CuO (space group No. 131) | revPBE | D(E) averaged from about 0.2 eV below to about 0.2 eV above EF: 0.569 states/eV per atom | average band velocity magnitude at EF: 2.890 10⁵ m/s
ZrWN2 (space group R-3m) | PW91 | D(E) averaged from about 0.2 eV below to about 0.2 eV above EF: 0.474 states/eV per atom | average band velocity magnitude at EF: 6.032 10⁵ m/s
Ni6GaAl (space group No. 123), pressure: 1.5 GPa | DFT-PBEsol (remark: doubtful: the average over energy may be far from the value at the Fermi level itself, and can even change the other way) | D(E) averaged from about 0.2 eV below to about 0.2 eV above EF: 0.904 states/eV per atom
Co2HfSi2 (space group I4/mmm), -3% biaxial strain in the (001) plane | rSCAN | D(E) averaged from about 0.2 eV below to about 0.2 eV above EF: 0.405 states/eV per atom
NaMgGa8 (space group C2/m) | rVV10 (remark: doubtful) | D(E) averaged from about 0.2 eV below to about 0.2 eV above EF: 0.265 states/eV per atom
Ta3Nb2C5 (space group No. 12) | AM05 | D(E) averaged from about 0.2 eV below to about 0.2 eV above EF: 0.328 states/eV per atom
epsilon-Hf3N2, biaxial ε∥ = +1%, (0001) plane | r2SCAN+rVV10 | D(E) averaged from about 0.2 eV below to about 0.2 eV above EF: 0.248 states/eV per atom
HfTiSSe3 (space group No. 156), pressure: 3 GPa | DFT-PBE (remark: doubtful) | D(E) averaged from about 0.2 eV below to about 0.2 eV above EF: 0.207 states/eV per atom